Computed values

| Formula | Case | Functional | Effective CN of O | Mean O bond length [Å] |
|---|---|---|---|---|
| polar o-ZrO2 co-doped on the cation sublattice with Ge (6.25%) and Ce (6.25%) | zero stress, one Zr28Ge2Ce2O64 special quasirandom structure (SQS) | r2SCAN+rVV10 | 3.1 | 2.119 |
| Ba-doped antipolar orthorhombic Pbca Hf0.5Zr0.5O2 with 6.25% Ba on the cation sites and 3.12% charge-compensating O vacancies on the O sites | epitaxially strained to the (001) plane of the polar phase at -2% biaxial strain, in its own lowest-energy orientation, single Hf15Zr15Ba2O62 SQS | r2SCAN+rVV10 | 3.2 | 2.133 |
| Ba/Ta co-substituted HfO2 (monoclinic, P21/c) with cation fractions of 6.25% and 12.5%, respectively | zero stress, one Hf26Ta4Ba2O64 special quasirandom structure (SQS) | r2SCAN+rVV10 | 3.1 | 2.106 |
| Y/V co-substituted HfO2 (monoclinic, P21/c) with cation fractions of 3.12% and 3.12%, respectively | zero stress, one Hf30YVO64 special quasirandom structure (SQS) | r2SCAN+rVV10 | 3.4 | 2.116 |